formula & space group & system & method & mean atomic volume [Å³ per atom] \\
\hline
Ga6N2P3As & P3m1 & +3% biaxial strain in the (0001) plane & HISS & 18 \\